DFT (LDA) run on Li2PrAlO4 (lithium praseodymium aluminum oxide) (I-42m), (101) surface finished: surface energy = 1.56 J/m²
r2SCAN+rVV10 run on Sc4ZrN5 (I4/m), (310) surface finished: surface energy = 1.68 J/m²
DFT-r2SCAN run on HfWSi (hafnium tungsten silicide) (Pnma) finished: formation energy = -0.65 eV per atom
r2SCANh run on Li3ZrNbTe2O12 (P1) finished: calculated band gap = 3.68 eV
r2SCANh run on Cu16PdB16Se15S16 (P1) finished: formation energy = -0.32 eV per atom
r2SCAN+rVV10 run on Na8Ta2WSe12 (Cc) finished: volume = 26.9 Å³ per atom
DFT-r2SCAN run on Sc3NiZn2N (scandium nickel zinc nitride) (Fd-3m) finished: volume = 14.8 Å³ per atom
DFT-HSE06 run on B2AsP (P-4m2) finished: calculated least direct gap = 1.99 eV, calculated band gap with spin-orbit coupling = 1.74 eV
DFT-r2SCAN run on cubic perovskite lead titanium oxide finished: density = 8.26 g/cm³, cohesive energy = 5.72 eV/atom [experiment: PbTiO3 (macedonite, tetragonal perovskite, P4mm): density = 7.82 g/cm³]
DFT-HSE06 run on Cs7Zn12InSe16 (P1) finished: calculated least direct gap = 3.15 eV
DFT-r2SCAN run on Hf12O23 (hafnium oxide) (P1), (10-1) surface (remark: may be polar) finished: surface energy = 1.56 J/m²
DFT-r2SCAN run on Pd3Sn2Ge (palladium tin germanide) (P2_1/c) finished: shear modulus = 37 GPa, Young's modulus = 101 GPa
DFT-r2SCAN run on MgMo3B8 (magnesium molybdenum boride) (C2/m), hydrogen at an interstitial site finished: binding energy of one added H atom = -1.83 eV, volume that one added H atom takes up = 4.3 Å³, change of the cell's net moment with one H atom added = 0.11 μB
DFT-r2SCAN run on Co3Ni2Pt (C2) finished: shear modulus = 81 GPa, Young's modulus = 217 GPa
DFT-HSE06 run on TeO2F2 (P2_1/c) finished: calculated band gap = 4.15 eV
DFT-HSE06 run on AlAs (Pbca) finished: calculated band gap = 2.41 eV [experiment: AlAs (cubic, F-43m): band gap = 2.16 eV (indirect)]